{"formula": "A15 Mo3Al", "case": "neutral C at an interstitial site (C_i), 32-atom cell, Mo-rich", "xc": "DFT-PBEsol", "E_form [eV]": 2.64}
{"formula": "ordered Mg0.5Cd0.5S", "sg": "P3m1", "xc": "DFT-PBE", "directional harmonic mean hole mass ⟨1/mh*⟩⁻¹ [m0]": 0.535}
{"formula": "GaAl2P3", "sg": "Imm2", "case": "(010) surface, 5.8 Å film", "xc": "DFT-PBEsol", "ionization potential (IP) [eV]": 5.54}
{"formula": "TiSnS3Se", "sg": "P3m1", "case": "neutral interstitial Sn (Sn_i), 24-atom cell, from the pure elements", "xc": "MACE-MPA-0+D3(BJ) (machine-learned potential)", "remark": "doubtful: the cells may differ in a second way, such as a distortion that only some of them made, so their differences needn't come from the stated change", "E_form [eV]": -0.17}
{"formula": "rutile-type ferrous fluoride", "case": "neutral F vacancy (VF), 24-atom cell", "xc": "hybrid DFT (HSE06)", "computed energy of the lowest unoccupied state relative to the highest occupied state [eV]": 1.640, "total spin magnetic moment of the cell [μ_B]": 1, "highest spin magnetic moment among all atomic sites [μ_B]": 3.793}
{"formula": "Re3MoO12", "sg": "P4/mmm", "case": "neutral Mo-on-Re antisite (site 2 of 2), 32-atom cell", "xc": "DFT-PBEsol", "mean density of states in a window of roughly ±0.4 eV centred on EF [states/eV per atom]": 0.185}
{"formula": "galena (PbS)", "sg": "Fm-3m", "case": "neutral H interstitial, 32-atom cell, Pb-rich", "xc": "DFT-PBE", "E_form [eV]": 1.33}
{"formula": "CuPt-ordered InAlP2", "sg": "R3m", "xc": "MACE-MPA-0+D3(BJ) (machine-learned potential)", "volume per atom [Å^3/atom]": 22.9}
{"formula": "ordered Cd0.5Hg0.5S", "sg": "P3m1", "xc": "PET-MAD-S 1.6 (machine-learned potential)", "heat of formation [eV atom⁻¹]": -0.53}
{"formula": "orthorhombic copper germanium selenide", "case": "(010) face, 5.9 Å film", "xc": "DFT-PBE", "mean distance to the closest neighbouring atom [Å]": 2.364, "slab thickness between the outermost nuclei [Å]": 4.167, "shortest nearest-neighbor distance [Å]": 2.359}
{"formula": "Co2Pd", "sg": "P-3m1", "case": "(11-20) surface, 5.3 Å film", "xc": "DFT-PBE", "mean distance to the closest neighbouring atom [Å]": 2.416, "slab thickness between the outermost nuclei [Å]": 4.209, "shortest nearest-neighbor distance [Å]": 2.329}
{"formula": "ZnSnTe2", "sg": "P4/mmm", "xc": "PET-MAD-S 1.6 (machine-learned potential)", "θD from the mean sound velocity [K]": 223.1}
{"formula": "WMoSe2Te2", "sg": "P-6m2", "case": "neutral Se vacancy, under -0.75% of biaxial strain in the (0001) plane (on the ordered crystal's own axes), 24-atom cell, from the pure elements", "xc": "vdW-DF", "remark": "doubtful: it includes the strain energy of another functional's geometry", "E_form [eV]": 2.61}
{"formula": "TiN (titanium mononitride)", "case": "substitutional Mo on the Ti site (MoTi), 1 in 16", "xc": "DFT (LDA)", "mean density of states in a window of roughly ±0.4 eV centred on EF [states/eV per atom]": 0.397}
{"formula": "TaNbN", "sg": "P31m", "case": "neutral O at an interstitial site (O_i), 27-atom cell, from the pure elements", "xc": "rSCAN", "remark": "doubtful: it includes the strain energy of another functional's geometry", "E_form [eV]": -1.50}
{"formula": "Mg4AlSb", "sg": "R-3m", "case": "(11-20) face, 4.7 Å film", "xc": "PET-MAD-S 1.6 (machine-learned potential)", "surface energy σ [J/m^2]": 0.64}
{"formula": "tetragonal barium peroxide", "case": "(110) face, 16.0 Å film", "xc": "WC", "ionization potential (IP) [eV]": 3.18}
{"formula": "ordered NbAs0.5P0.5", "sg": "Imm2", "case": "(010) face, 3.4 Å film", "xc": "DFT-PBE", "surface energy σ [J/m^2]": 1.79}
{"formula": "Heusler TiRu2Al", "sg": "Fm-3m", "xc": "optB88-vdW", "remark": "doubtful: it includes the strain energy of another functional's geometry", "heat of formation [eV atom⁻¹]": -0.75}
{"formula": "Rh (rhodium metal)", "case": "(111) face, 6.5 Å film", "xc": "DFT-PBEsol", "mean distance to the closest neighbouring atom [Å]": 2.630, "slab thickness between the outermost nuclei [Å]": 4.258, "shortest nearest-neighbor distance [Å]": 2.630}
{"formula": "Ca2SrPBi", "case": "film, in (110) orientation,, about 9 Å thick (on the ordered crystal's own axes), with As for the outermost Bi", "xc": "revPBE+D3(BJ)", "electron affinity (EA) [eV]": 3.10}
{"formula": "CdSnSb2", "sg": "P3m1", "xc": "optB88-vdW", "mean density of states in a window of roughly ±0.2 eV centred on EF [states/eV per atom]": 0.279, "mean Fermi velocity ⟨vF⟩ [10⁵ m/s]": 3.200, "arithmetic mean of the Voigt and Reuss shear moduli [GPa]": 10.71, "Hill-averaged Young's modulus [GPa]": 29.06, "c11 [GPa]": 51.66, "c12 [GPa]": 34.10}
{"formula": "Pt2InAs", "sg": "Pmn2_1", "xc": "DFT (LDA)", "volume per atom [Å^3/atom]": 17.5}
{"formula": "Hf3NbN4", "sg": "Pm-3m", "case": "substitutional O on the N site (ON) (next to 6 Hf), 1 in 16", "xc": "SevenNet-0 (machine-learned potential)", "substitution energy E_sub [eV]": -0.83}